With harmonic transition-state theory on rev-vdW-DF2, we obtain for the reaction TiCp(NH)Cl2* → TiCpCl2* + NH* on N/Ti-terminated TiN(100) (remark: this method missed its lab check on barriers; a lower path, on which other bonds change too, may exist; a much lower path may exist) a log10 kf(200 °C) in s⁻¹ of -8.0, a log10 kf(300 °C) in s⁻¹ of -4.6, a log10 kf(400 °C) in s⁻¹ of -2.2 and a lg(k_rev/s⁻¹) at 300 °C, site-normalised, unit coverages of 1.1.